In(CH3)3 on bare Cu(100), coverage 0.99 per nm², reacted: split into InCH3 (on Cu) and 2 × CH3 (on Cu), 2 In-C bonds opened by vdW-DF2 -> minimum In-Cu distance between adsorbate In and surface Cu 2.69 Å